Simulation summary

According to r²SCAN, MgAuZn [Cmcm, no. 63] has an absolute value of eQV_zz/h at the zinc nucleus of 23.9 MHz and a maximum zinc nuclear quadrupole resonance (NQR) frequency of 7.15 MHz.

According to r2SCAN+rVV10, RbCdRhCl6 [P312, no. 149] has a Cl 3p electron count per atom (filled states) of 5.5 and a Cl 3p-band center vs. VBM (occupied states) of -2.39 eV.